Simulation summary

amorphous InGaZnO_x (In/Ga/Zn molar ratio 10/1/1), In atom (bonded to 5 O; 3.62 Å from the defect) at an O vacancy (charge 0; the missing O was bonded to 3 In and 1 Ga; nearest metals Ga at 1.5 Å, In at 2.2 Å, In at 2.2 Å, In at 2.8 Å and In at 3.6 Å) | r²SCAN (remark: such values missed their lab check, which had only other elements; a learned potential made the glass; the structure isn't a minimum in HSE06; includes a lasting rearrangement of the glass) | ¹¹⁵In nuclear quadrupole coupling constant (C_Q) 160 MHz | electric-field-gradient (EFG) asymmetry η 0.69
a-In-Ga-O (cation ratio In:Ga = 2:1), In atom (bonded to 5 O; to 4 O without the defect; 3.97 Å from the defect) at an O vacancy with one H 4.4 Å away (charge +1; as H on metal; the missing O was bonded to 1 In and 2 Ga; the metals nearest to the vacant site are Ga at 2.1 Å, Ga at 2.5 Å, In at 2.7 Å, In at 3.1 Å and Ga at 3.2 Å) | r²SCAN (remark: such values missed their lab check, which had only other elements; a learned potential made the glass) | ¹¹⁵In nuclear quadrupole coupling constant (C_Q) -339 MHz | electric-field-gradient (EFG) asymmetry η 0.51